Computed values

Compound & Space group & Method & Remark & Bulk modulus B$_{0}$ [GPa] \\
\hline
Ba$_{2}$Mg$_{2}$ScBi$_{4}$ & C2/m & DFT-PBEsol & - & 36 \\
Ba$_{2}$RuAlO$_{6}$ & Fm-3m & MACE-MPA-0 (machine-learned potential) & not the ground state & 148 \\
LaRh & P21/m & DFT-r2SCAN & - & 79 \\
ordered EuMg$_{0.5}$Zn$_{0.5}$Al$_{3}$ & C222 & DFT-r2SCAN & - & 58 \\
TaTi$_{3}$Mo$_{2}$Pt$_{2}$ & I4mm & EAM (force field) & - & 180 \\
ordered CuInTe$_{0.5}$Se$_{0.5}$S & P1 & DFT-r2SCAN & - & 61 \\
ordered BaCaSnAs$_{0.5}$P$_{1.5}$ & Cm & MACE-MPA-0 (machine-learned potential) & - & 39 \\
Hf2TiWNi2Si6 & Cm & PET-OMat-S (machine-learned potential) & - & 142 \\
Y3CBi & P63/mmc & DFT-PBEsol & - & 55 \\
Fe$_{4}$Pt$_{3}$Ni & P4/mmm & EAM (force field) & - & 188 \\
YNi$_{2}$Al$_{2}$ & I4/mmm & PET-OMat-S (machine-learned potential) & - & 104 \\
Sb$_{3}$Te$_{2}$Se$_{2}$ & C2/m & DFT-PBEsol & - & 34 \\